MACE-MPA-0 (machine-learned potential) gives Pd4SeO3 (I-42m) a B0 of 115 GPa. r2SCAN predicts that Mg2SiO4 (Fd-3m) has a B0 of 196 GPa. In the lab, it shows a bulk modulus of 185 GPa (ringwoodite (γ, spinel), 298 K).